| crystal | space group | system | method | remark | result |
|---|---|---|---|---|---|
| Ti4VMn5 | P4/mmm | - | r2SCAN meta-GGA | - | CIE L* 74; redness (a*) 1; CIELAB b* (+ yellow, − blue) -2; CIELAB chroma C* 2 |
| TiNbZn2 | P4/mmm | - | r2SCAN meta-GGA | metallic, and in good metals electrons carry most of the heat | electron thermal conductivity ke at 300 K (WF law) 39 W m⁻¹ K⁻¹; B/G 2.04; longitudinal wave speed cL 5.52 km/s; transverse speed of sound 3.00 km/s; average sound velocity 3.35 km/s; characteristic Debye temperature Θ 400 K; minimum lattice thermal conductivity 1.0 W m⁻¹ K⁻¹ |
| MnRuRh6 | P4/mmm | - | r2SCAN meta-GGA | - | DOS at the Fermi level 0.90 per eV per atom |
| monoclinic Y4GeTe2Se | P2/m, no. 10 | - | r2SCAN+rVV10 | - | C46 22.0 GPa |
| RbSnBrCl2 | P21/m | 119Sn Mössbauer spectrum | r2SCAN+rVV10 | - | chemical isomer shift of tin relative to SnO2 or CaSnO3 3.32 mm/s; quadrupole splitting (QS) at the Sn site 1.42 mm/s; main component Vzz of the EFG tensor at Sn -17.0 ×10²¹ V/m²; Sn-site field-gradient asymmetry parameter 0.20 |
| monoclinic Ir2RhAc4 | C2/m, no. 12 | - | r2SCAN meta-GGA | - | bare conduction-electron plasma energy Ep 3.62 eV; minimum unscreened plasma energy over polarizations 3.28 eV; lowest plasmon energy 11.62 eV; total solar absorptance of an opaque surface 50 %; light transmittance τv of a 10 nm layer 27 %; hyperbolic bandwidth 0.00 eV |
| tetragonal Bi5La8Sb | I-4, no. 82 | - | r2SCAN+rVV10 | - | μ0M 0.12 T; P(EF) -18 % |
| tetragonal Ga6NiY | P4/mmm, no. 123 | - | r2SCAN meta-GGA | - | average Y Bader charge 1.65 e; average Ni Bader charge -0.61 e; average Ga Bader charge -0.17 e |